formula	symmetry	method	result
MgCrSF5	No. 2	hybrid DFT (HSE06)	ε_inf 2.96; index of refraction (n) 1.72; birefringence 0.425; reflectance in the transparent region below the gap 0.070; electronic polarizability volume 10.3 Å³ per formula unit
NiTi2O2(PO4)2	No. 14	hybrid DFT (HSE06)	ε_inf 3.62; index of refraction (n) 1.90; birefringence 0.182; reflectance in the transparent region below the gap 0.097; electronic polarizability volume 19.2 Å³ per formula unit
KMgP3O9	No. 188	DFT (r2SCAN)	ε_inf 2.34; phonon contribution to the static permittivity 2.82; index of refraction (n) 1.53; birefringence 0.013; reflectance in the transparent region below the gap 0.044; electronic polarizability volume 13.8 Å³ per formula unit
CuPt-ordered GaAlAs2	No. 160	hybrid DFT (HSE06)	ε_inf 9.43; index of refraction (n) 3.07; birefringence 0.012; reflectance in the transparent region below the gap 0.259; electronic polarizability volume 16.1 Å³ per formula unit